compound  space group  case  method  distance from the Na atom to its nearest neighbour, P (charge +1) [Å]  displacement of the Na atom from the lattice site (charge +1) [Å]  distance from the Na atom to its nearest neighbour, P (charge 0) [Å]  displacement of the Na atom from the lattice site (charge 0) [Å]  distance from the Na atom to its nearest neighbour, P (charge -1) [Å]  displacement of the Na atom from the lattice site (charge -1) [Å]
InAl3P4  P-43m  Na on In's site, an ordered alloy  DD-RSH-CAM  2.69  0.08  2.61  0.21  2.59  0.17
cubic GaAl₃P₄  P4̄3m, cubic  Na_Ga, ordered phase of the alloy  DFT-HSE06  2.70  0.10  2.62  0.23  2.59  0.18